Task: estimate the RPBE//r²SCAN+rVV10 result for the reaction NiCl2(CO)* → NiCl2(CO)(g) at the added Ni atom (originally bonded to 3 Ni) on Ni(111) with an adatom (1.30 nm² surface cell) (remark: not checked against measurements; a state may be metastable; another spin state is close in energy).
Answer: desorption energy of the volatile etch product 2.13 eV

Task: estimate the HSE06 result for a Ta–Sn defect pair (Ta(Hf)–Sn(Hf)) in monoclinic hafnium oxide (charge 0, spin 1/2, about C1 symmetry, nucleus: O with 2 Hf at 2.03 to 2.10 Å and 1 Sn at 2.05 Å, 2.05 Å from the atom with the most spin) (remark: this charge is never the stable one).
Answer: N_p↑ − N_p↓ in the atom's PAW sphere 0.043 electrons

Q: What does PBEsol (partly with r²SCAN force constants) + T-matrix and Boltzmann transport give for H incorporated on the C sublattice (H(C)) in 4H-silicon carbide (4H, C k site, -1 charge state, off-center H, free-carrier scattering neglected, defect concentration 1×10²⁰ cm⁻³) (remark: the same calculation in r2SCAN missed its lab check on dopants that give free carriers; the defect's scattering is probably a little low; from a small supercell, whose images affect the defect strongly; rough, as a distortion around the defect is nearly unstable)?
A: The average rate of phonon scattering by defects at 2 THz from bond-stiffness changes alone is 13 ns⁻¹, the average rate of phonon scattering by defects at 3 THz from bond-stiffness changes alone is 460 ns⁻¹, the average rate of phonon scattering by defects at 4 THz from bond-stiffness changes alone is 210 ns⁻¹, the average rate of phonon scattering by defects at 6 THz from bond-stiffness changes alone is 130 ns⁻¹, the average rate of phonon scattering by defects at 8 THz from bond-stiffness changes alone is 130 ns⁻¹ and the average rate of phonon scattering by defects at 12 THz from bond-stiffness changes alone is 130 ns⁻¹.

Task: estimate the ωB97X-D3(BJ) result for the gas-phase Si(CH₃)₄ + NH₂ → Si(CH₂)(CH₃)₃ + NH₃ abstraction transition state (doublet pathway).
Answer: length of the breaking C–H bond 1.30 Å, bond order (Mayer) of the C–H bond undergoing cleavage 0.56, length of the developing nitrogen–hydrogen bond 1.30 Å and N–H Mayer bond order (forming bond) 0.51

Q: What does LDA give for Sr/Nb co-doped tetragonal ZrO₂ (P42/nmc) with 6.25% Sr and 12.5% Nb on the cation sites (zero stress, one Zr₂₆Nb₄Sr₂O₆₄ special quasirandom structure (SQS)) (remark: the same calculation in r2SCAN+rVV10 missed its lab check; linear only in small fields)?
A: The mean strain-clamped static permittivity, electronic plus ionic is 45.8, the lowest eigenvalue of the clamped static dielectric tensor is 23.7, the intermediate principal static κ at fixed strain is 54.4 and the largest principal static dielectric constant at fixed strain is 59.2.

Task: estimate the r2SCAN result for Sn on S's site in Zn4SeS3 (P-43m) (an ordered alloy) (remark: the spin is unsure).
Answer: number of unpaired electrons (q = +4) 0.0, number of unpaired electrons (q = +2) 0.0, number of unpaired electrons (q = 0) 2, number of unpaired electrons (q = -1) 1, number of unpaired electrons (q = -2) 0.0 and m_loc(Sn), q = 0, PAW-sphere projection 0.56 μB

Q: What does r²SCAN+rVV10//rev-vdW-DF2 give for the elementary step SiH₃N(CH₃)₂* → SiH₂N(CH₃)₂* + H* on RuSi(110) (CsCl structure, Ru/Si termination) precovered with 12.3 F nm⁻² (surface cell area 0.97 nm²) (remark: the same calculation in rev-vdW-DF2 missed its lab check on clean surfaces' barriers; the layer has a lower arrangement that the search missed; the surface itself rearranges; counts from the reactant's rearranged layer; may include a further rebuilding of the surface; any barrier to entering the layer is left out)?
A: The E_TS relative to the gas-phase reactant is -1.01 eV.

Q: What does HSE06 give for oxygen interstitial close to the amorphous Al₂O₃/amorphous SiO₂ interface (3.4 Å into the amorphous Al2O3 from interface 1, bonded to 1 O + 1 Si at charge +1, bonded to 2 Si at charge -2, Fermi level at the VBM of amorphous Al2O3, against O2 molecules) (remark: one site in one model; its depth differs with its charge; not checked against measurements)?
A: The E^f (q = +1) is 0.23 eV and the E^f (q = -1) is 3.94 eV.

Q: What does RPBE give for a solute Pd atom at the [001] symmetric tilt CSL boundary Σ17(410) in fcc Cu (area per solute atom of 0.79 nm²) (remark: only its sign in r2SCAN was checked against measurements)?
A: The Rice-Wang change in cleavage work per impurity atom (negative when embrittling), impurity at its minimum-energy site on either cleaved surface is 0.29 eV.

Q: What does DD-PBE0 on HSE06 geometries give for Cr incorporated on the Ti sublattice (Cr(Ti)) in antiferrodistortive strontium titanate (charge +1, spin 1/2, about C1 symmetry, nucleus: O with 1 Cr at 1.76 Å, 1 Ti at 2.26 Å and 3 Sr at 2.60 to 2.80 Å, 1.76 Å from the atom with the most spin) (remark: some of the distortion may be the host's own)?
A: The a_iso(¹⁷O) is 4.65 MHz, the anisotropic ¹⁷O hyperfine coupling constant b (A∥ = a + 2b) is -3.76 MHz, the ¹⁷O quadrupole coupling constant is -2.68 MHz and the spin density integrated over the atom's Voronoi cell is -0.067 electrons.

Task: estimate the HSE06 on r²SCAN geometries result for an In atom (bonded to 5 O; 3.18 Å from the defect) at interstitial H (charge -1; as a hydroxyl; nearest metals In at 2.5 Å, In at 2.7 Å, In at 2.8 Å, In at 2.8 Å and In at 3.1 Å) in amorphous In-Zn oxide (In:Zn = 1:1) (remark: such values missed their lab check, which had only other elements; a learned potential made the glass; it may ionize in a larger cell; metals trap two of the electrons, and in HSE06 such forms are almost never as stable as charge +1).
Answer: ¹¹⁵In quadrupolar coupling constant C_Q -81 MHz

Q: What does DD-PBE0 on HSE06 geometries give for Fe on Ga's site next to interstitial Be in wurtzite GaN (P63mc) (charge +1, spin 2, about Cs symmetry, nucleus: Ga with 4 N at 1.92 to 1.96 Å, 2.98 Å from the atom with the most spin, mean of 2 alike) (remark: the isotropic part lacks core polarization)?
A: The ⁶⁹Ga isotropic hyperfine coupling is 9.77 MHz and the b(⁶⁹Ga) (axial hf term, A∥ = a + 2b) is 0.90 MHz.

Task: estimate the r²SCAN with half a core hole result for an O atom (neighbours Ga at 1.84 Å (which has 4 O), Ga at 1.87 Å (4 O), Zn at 1.93 Å (4 O)) in amorphous Ga-Zn oxide (Ga:Zn = 2:1) (defect-free, quenched sample 5, 1 eV broadening, energy scale calibrated to ZnO's measured peak) (remark: not checked against measurements; a learned potential made the glass).
Answer: peak absorption cross section at the oxygen K edge (1st peak out of 3) 0.97 Mb, O K-edge XAS intensity at the top of peak 2 of 3 (as a cross section) 1.08 Mb and O K-edge NEXAFS cross section at the 3rd of 3 maxima 0.93 Mb

Task: estimate the ωB97X-D3(BJ) result for the ZrH₂F₂···SiH₃F product complex formed by gas-phase ligand exchange between ZrHF₃ and SiH₄ (total electron spin 0).
Answer: d(Si–F) for the bond formed by the reaction 1.66 Å and MBO of the Si–F bond that forms in the reaction 0.85

Task: estimate the r²SCAN on r²SCAN+rVV10 geometries result for one Ar atom in glassy TiSi₂O₆ (at one cell's bottleneck, in a ring of 1 Ti, 7 Si and 8 O atoms, centred 1.75 Å from the nearest atom of the undisturbed glass, closest contact Ar to O 2.66 Å) (remark: not checked against measurements; a learned potential made the glass).
Answer: permeation barrier (highest point on the lowest-barrier path through the glass, relative to the free gas) 1.45 eV and diffusion activation energy E_D (maximum along the most favourable pathway through the glass, measured from the most stable site) 1.51 eV

Task: estimate the r²SCAN with half a core hole result for an O atom (of a hydroxyl; neighbours In at 2.16 Å (which has 6 O), In at 2.20 Å (6 O), In at 2.36 Å (6 O); H at 0.975 Å; 0.98 Å from the defect) at interstitial H (charge +1; as a hydroxyl; nearest metals In at 2.5 Å, Zn at 2.6 Å, In at 2.6 Å, Zn at 2.7 Å and Zn at 2.8 Å) in In-Ga-Zn oxide (amorphous, 2:1:3 metal atomic ratio) (spectrum broadened by 1 eV, photon energies calibrated using the experimental ZnO peak) (remark: such values missed their lab check; a learned potential made the glass).
Answer: oxygen K-edge XAS onset (0.25 Mb cross-section threshold) 533.49 eV, O K-edge XAS centroid (528–548 eV) 539.86 eV, E_peak (O K-edge XAS, peak 1 of 3) 535.6 eV, E_peak (O K-edge XAS, 2nd of 3 peaks) 537.6 eV and O K-edge XANES peak position (peak 3 of 3) 540.2 eV

Q: What does LAK on r²SCAN geometries give for an In atom (neighbours O at 2.07, 2.09, 2.12, 2.27 and 2.28 Å; nearest metal Ga at 2.97 Å; 3.85 Å from the defect) at an O vacancy holding one H (charge 0; as H on metal; the missing O was bonded to 1 In and 2 Ga; nearest metals Ga at 1.7 Å, In at 2.2 Å, Ga at 2.9 Å, Ga at 3.2 Å and Ga at 3.6 Å) in amorphous In-Ga-Zn oxide (In:Ga:Zn = 1:4:1) (remark: not checked against measurements; a learned potential made the glass; it may ionize in a larger cell; the isotropic part lacks core polarization; this form is never the stable one in HSE06)?
A: The ¹¹⁵In Fermi contact hyperfine coupling is 89.0 MHz, the ¹¹⁵In A-tensor principal value (smallest by absolute value) is 88.0 MHz, the ¹¹⁵In A-tensor principal value (middle by absolute value) is 89.0 MHz and the A_max(¹¹⁵In) (hyperfine principal value of largest magnitude) is 89.0 MHz.

Q: What does ωB97X-D3(BJ) give for the gas-phase ligand exchange MoO2F2 + SiCl4 → MoO2ClF + SiCl3F?
A: The length of the reacting Mo–F bond in the first reactant is 1.84 Å, the MBO(Mo–F) for the reacting bond in the first reactant is 0.82, the first reactant's Hirshfeld charge on molybdenum is 1.10 e, the r(Si-Cl) for the reacting bond of reactant 2 is 2.02 Å, the Mayer bond order of the reacting Si-Cl bond in the second reactant is 1.25 and the silicon partial charge in reactant 2 (Hirshfeld scheme) is 0.34 e.

Task: estimate the rev-vdW-DF2 result for the reaction SiCl4* → SiCl3* + Cl* on Ni/Si-terminated NiSi(111) precovered with 1.9 Me-amd per nm² (1.54 nm² cell, Me-amd: N,N'-dimethylacetamidinate) (remark: this method missed its lab check on clean surfaces' barriers; the search may have missed a lower arrangement of the layer; the saddle is mainly another motion than the bond's breaking; the clean surface's cell may differ in width).
Answer: transition-state destabilization relative to the clean surface, both energies referenced to the gas (positive = less stable) -0.03 eV

Task: estimate the RPBE//rev-vdW-DF2 result for SiH3 adsorbed on Si-terminated NiSi2(111) precovered with 13.0 Ni per nm² (1.15 nm² cell) (remark: the same calculation in rev-vdW-DF2 missed its lab check on clean surfaces).
Answer: formation energy ΔE_f with respect to gaseous SiH₄ and H₂ -1.30 eV and adsorption energy difference from the bare surface (positive if weaker) -1.01 eV

Task: estimate the r²SCAN with HSE06 band edges result for Ba incorporated on the Zr sublattice (Ba(Zr)) in HZO (P2₁) (ordered alloy, under the most favorable growth conditions for the defect, Δμ_Ba = -5.74 eV and Δμ_Zr = -9.04 eV relative to the elemental phases) (remark: not converged with the cell's size; not checked against measurements).
Answer: defect formation energy of the 0 charge state for E_F at the valence band edge 5.28 eV, defect formation energy of the -2 charge state for E_F at the valence band edge 8.20 eV and ΔH_f (E_F = E_VBM + E_g/2) 2.49 eV

Task: estimate the PBEsol result for polar orthorhombic (space group No. 29) HfO₂ co-substituted with Al (3.12% of cation sites) and Y (3.12% of cation sites) plus compensating O-site vacancies (1.56% of O sites) (zero stress, one Hf₃₀AlYO₆₃ special quasirandom structure (SQS)).
Answer: mean strain-clamped static permittivity, electronic plus ionic 22.4, clamped static relative permittivity along a (long axis) 19.4, ε_b at fixed strain (static) 24.4 and static relative permittivity ε_r along the polar c-axis at constant strain 23.3

Task: estimate the HSE06 on r²SCAN geometries result for an O atom (neighbours Ga at 1.84 Å (which has 4 O), Ga at 1.88 Å (5 O), In at 2.09 Å (4 O); 2.92 Å from the defect) at an O vacancy with one H 3.9 Å away (charge 0; as H on metal; the missing O was bonded to 1 In and 2 Ga; the metals nearest to the vacant site are Ga at 1.8 Å, In at 1.8 Å, Ga at 2.3 Å, In at 3.3 Å and Ga at 3.5 Å) in amorphous indium gallium oxide with an atomic In:Ga ratio of 1:5 (remark: not checked against measurements; a learned potential made the glass; this form is never the stable one in HSE06).
Answer: ¹⁷O isotropic hyperfine coupling constant -53.0 MHz, smallest-magnitude principal value of the ¹⁷O hyperfine tensor -41.3 MHz, ¹⁷O hyperfine principal value (intermediate in magnitude) -41.5 MHz and largest-magnitude principal value of the ¹⁷O hyperfine tensor -76.1 MHz

Task: estimate the transition-state theory on RPBE//r²SCAN+rVV10 result for the reaction AsH3(g) → AsH2* + H* (dissociative adsorption; AsH2 goes to the Ga atom and H to the As atom) at two bonded surface atoms (bare Ga and bare As) on clean GaAs(110) (ε_∥ = −1.5%) (1.31 nm² surface cell) (remark: r2SCAN+rVV10 missed its lab check on barriers).
Answer: log10(rate/s⁻¹) per free site from the gas at 1 Torr, 400 °C -5.5, log10(rate/s⁻¹) per free site from the gas at 1 Torr, 550 °C -3.9 and log10(rate/s⁻¹) per free site from the gas at 1 Torr, 700 °C -2.8